| compound | symmetry | method | formation energy [eV/atom] |
|---|---|---|---|
| NaLa3ZnO6 (sodium lanthanum zinc oxide) | R-3c | r2SCANh | -2.91 |